DFT results

DFT-PBE predicts that Hf1 O6 Sn1 Sr1 Zr1 (R3m) ((0001) plane strained biaxially by -0.5%) has an a of 5.861 Å, a cell length c of 14.70 Å, a calculated density of 6.516 g cm⁻³, a mean nearest-neighbour distance of 2.126 Å, a shortest Hf–neighbor distance in the first coordination shell of 2.002 Å and a longest Hf–X distance (X = first-shell neighbor) of 2.194 Å.

DFT-r2SCAN predicts that O1 Rb1 (P6̄2m) has an a of 7.380 Å, a cell length c of 5.350 Å, a calculated density of 4.006 g cm⁻³, a mean nearest-neighbour distance of 2.156 Å and a shortest Rb–X distance (X any atom) of 2.740 Å. When O1 Rb1 (orthorhombic, Immm) is measured, the density is 3.8 g/cm³ (298 K).

PBE0@PBE gives a sheet of Ga5 In1 Te6 a computed bandgap energy of 2.73 eV.

LAK gives barium nickel tetrafluoride (Cmc2₁) (uniaxially strained by -1.5% along [100]) (remark: doubtful) a directional harmonic mean hole mass ⟨1/mh*⟩⁻¹ of 7.397 m_0.

PBE+SOC predicts that ZrCo6Ge6 (P6/mmm) (+1.6% biaxial strain in the (11-20) plane, other dimensions held) has a density of states within about 0.4 eV of the Fermi energy of 0.730 states/eV per atom.

DFT-PBE predicts that Al2 Ga1 Sb5 Sc2 (Imm2) (remark: doubtful: it includes the strain energy of another functional's geometry) has a ΔHf of -0.25 eV per atom.

rVV10 gives Br1 Co1 S1 (Pmmn) a mean atomic volume of 20.1 A^3/atom.

DFT (LDA) gives Cu5 Ni1 Ti4 (P4/mmm) (at the lattice parameters of Ti₄Co₅Ni) (remark: doubtful) a density of states within about 0.2 eV of the Fermi energy of 1.409 states/eV per atom and a maximum spin magnetic moment on a single atom of 0.001 μB.